{"formula": "Rh2Ir7La3", "sg": "R-3m", "xc": "MACE-MPA-0 (machine-learned potential)", "remark": "without LO-TO splitting", "top optical phonon [cm-1]": 216}
{"formula": "Hf2PtGe2", "sg": "C2/m", "xc": "SevenNet-0 (machine-learned potential)", "remark": "without LO-TO splitting", "top optical phonon [cm-1]": 255}
{"formula": "InMg2N", "sg": "P63/mmc", "xc": "PBEsol", "remark": "without LO-TO splitting", "top optical phonon [cm-1]": 489}
{"formula": "Ru3Rh3Co", "sg": "R3m", "xc": "PBEsol", "remark": "without LO-TO splitting", "top optical phonon [cm-1]": 273}
{"formula": "CuAg3La4", "sg": "P4/mmm", "xc": "PET-OMAD-S (machine-learned potential)", "remark": "without LO-TO splitting", "top optical phonon [cm-1]": 111}
{"formula": "CaCu4Zn4", "sg": "I4/m", "xc": "PET-MAD-S 1.6 (machine-learned potential)", "remark": "without LO-TO splitting", "top optical phonon [cm-1]": 281}
{"formula": "PtSnTiS6", "sg": "R3", "xc": "SevenNet-0+D3(BJ) (machine-learned potential)", "remark": "doubtful: it relaxed to a cell whose proportions differ from the given one's by over 8%; without LO-TO splitting", "top optical phonon [cm-1]": 330}
{"formula": "Sc2NbZn", "sg": "P4/mmm", "xc": "N12", "remark": "without LO-TO splitting", "top optical phonon [cm-1]": 222}
{"formula": "Sc5In4Ga", "sg": "P4/mmm", "xc": "PBEsol", "remark": "without LO-TO splitting", "top optical phonon [cm-1]": 211}
{"formula": "Mn2TaSi", "sg": "Fm-3m", "xc": "PBEsol", "remark": "without LO-TO splitting", "top optical phonon [cm-1]": 320}
{"formula": "SnPb2S2Se", "sg": "P-3m1", "xc": "SevenNet-l3i5 (machine-learned potential)", "remark": "without LO-TO splitting", "top optical phonon [cm-1]": 242}
{"formula": "CoAuS2", "sg": "R-3m", "xc": "PBEsol", "remark": "without LO-TO splitting", "top optical phonon [cm-1]": 439}
{"formula": "TiNi4", "sg": "I4/m", "xc": "MACE-MPA-0 (machine-learned potential)", "remark": "without LO-TO splitting", "top optical phonon [cm-1]": 210}
{"formula": "Ag2CoSc3", "sg": "Cmmm", "xc": "SevenNet-l3i5 (machine-learned potential)", "remark": "without LO-TO splitting", "top optical phonon [cm-1]": 239}
{"formula": "Ni2CoTe2", "sg": "Ibam", "xc": "PBEsol", "remark": "without LO-TO splitting", "top optical phonon [cm-1]": 324}
{"formula": "Fe3Ti2Zr", "sg": "P4/mmm", "xc": "r2SCAN", "remark": "without LO-TO splitting", "top optical phonon [cm-1]": 373}